{"compound": "CrTaSe4", "space_group": "Pmn21, No. 31", "system": "two-dimensional (2D) nanosheet, 1-layer-thick film", "method": "PET-OMat-S (machine-learned potential)", "remark": "doubtful: it includes the strain energy of another functional's geometry", "heat of formation [eV/atom]": -0.66}
{"compound": "ordered BiSbSe0.5S0.5Te2", "space_group": "Cm, No. 8", "method": "DFT (r2SCAN)", "CBM effective mass [m0]": 0.16}
{"compound": "LuNi2B2C(100)", "space_group": "I4/mmm, No. 139", "system": "3.4 Å thick film", "method": "DFT-PBEsol", "average nearest-neighbor distance [Å]": 1.794, "slab thickness d between the centres of the outermost atoms [Å]": 2.040, "minimum distance between any two atoms [Å]": 1.478}
{"compound": "C11b WSi2(001)", "system": "15.6 Å thick film", "measured": "WSi2 (I4/mmm): work function 4.62 eV", "method": "DFT-PBE", "work function φ [eV]": 4.54}
{"compound": "ZnSiP2(11-20)", "space_group": "R3m, No. 160", "system": "3.8 Å thick film", "method": "DFT-PBE", "electron affinity χ [eV]": 4.29}
{"compound": "ZrWGa6", "space_group": "C2/m", "method": "DFT (LDA)", "N(E) within ~0.4 eV of E_F [states/eV per atom]": 0.348}
{"compound": "ordered Mg0.5Cd0.5S(11-20)", "space_group": "R-3m, No. 166", "system": "15.2 Å thick film", "method": "DFT-PBE", "electron affinity χ [eV]": 4.29}
{"compound": "CaSi", "system": "thin film exposing the (001) face, approximately 8 Å thick, with Sr on the outermost Ca sites", "method": "DFT-PBE", "work function φ [eV]": 2.81}